Computed values

According to optB88-vdW//r2SCAN+rVV10, the reaction RuCp2 → C10H9Ru* + H* (by C-H scission; RuCp2 = bis(cyclopentadienyl)ruthenium) at a full inhibitor layer of acetylacetone (enol) (bound by Hacac → C5H7O2* + ½ H2; 2.5 per nm²) on clean (0001) surface of ruthenium (1.57 nm² periodic slab model) (remark: not checked against measurements; the inhibitors move aside, over an unknown barrier) has an apparent barrier (transition state vs. separated reactants) of 0.57 eV, an activation energy from the adsorbed state of 1.51 eV, a shift of the transition-state energy by the inhibitor, inhibited less uninhibited surface, each at its best site of 2.13 eV and a reaction energy from the separated reactants to the adsorbed products of 0.26 eV.
According to optB88-vdW//r2SCAN+rVV10, the reaction HfCl4 → HfCl3* + Cl* at a full inhibitor layer of 2,2,6,6-tetramethyl-3,5-heptanedione (enol) (bound by Hthd → C11H19O2* + ½ H2; 1.3 per nm²) on clean (110) surface of tungsten (1.48 nm² periodic slab model) (remark: not checked against measurements; the top may be a constrained point on the way into the layer) has an apparent barrier (transition state vs. separated reactants) of 0.16 eV and a shift of the transition-state energy by the inhibitor, inhibited less uninhibited surface, each at its best site of 2.61 eV.
At the rev-vdW-DF2//r2SCAN+rVV10 level, the reaction O-H* + Mo(NtBu)2(NMe2)2 → O-Mo(NtBu)2(NMe2)* + HNMe2 (Mo(NtBu)2(NMe2)2 = bis(tert-butylimido)bis(dimethylamido)molybdenum) at a full inhibitor layer of trimethoxy(propyl)silane (bound by Si(nPr)(OMe)3 + H* → SiC5H13O2* + CH4O; 2.8 per nm²), less one molecule per cell, on amorphous SiO2 with 4.1×10¹⁴ OH/cm² (1.45 nm² periodic slab model) (remark: not checked against measurements; one patch of a glass that a learned potential made; the slab has a lower form) shows an apparent barrier (transition state vs. separated reactants) of 0.01 eV, an activation energy from the adsorbed state of 0.86 eV, a reaction energy from the separated reactants to the adsorbed products of -0.51 eV and an overall reaction energy, separated reactants to separated products of 0.45 eV.
At the ωB97M-V//r2SCAN+rVV10 level, the reaction N-H* + Hf(NMe2)4 → N-Hf(NMe2)3* + HNMe2 (Hf(NMe2)4 = tetrakis(dimethylamido)hafnium) at a full inhibitor layer of CF3COOH (bound by CF3COOH + NH2* → C2O2F3* + NH3; 3.4 per nm²) on amorphous Si3N4 film surface with NH2 and NH site densities of 4.3 and 4.3 nm⁻², respectively (1.16 nm² periodic slab model) (remark: not checked against measurements; its edge-sharing tetrahedra may be unusually reactive; one patch of a glass that a learned potential made; the slab has a lower form) shows an apparent barrier (transition state vs. separated reactants) of 0.63 eV, an activation energy from the adsorbed state of 1.52 eV, a shift of the transition-state energy by the inhibitor, inhibited less uninhibited surface, each at its best site of 1.61 eV, a reaction energy from the separated reactants to the adsorbed products of 0.12 eV and an overall reaction energy, separated reactants to separated products of -0.57 eV.